First-principles data

- hydroxylated (101) face of α-cristobalite SiO2 with 4.9 OH nm⁻² present as single silanols, band of the O-H stretch of OH bonded to Si (one mode per cell) at the reacting site after the step O-HfCl3* + H2O2 → O-HfCl2(OOH)* + HCl (earlier: HfCl4 binds at O-H and loses Cl as HCl), slab model with a cell area of 1.6 nm²: r2SCAN+rVV10 (remark: such values missed their lab check in r2SCAN+rVV10; the product may have lower forms) harmonic wavenumber 3804 cm-1, anharmonic wavenumber (Morse estimate) 3615 cm-1, harmonic wavenumber with D in place of H 2771 cm-1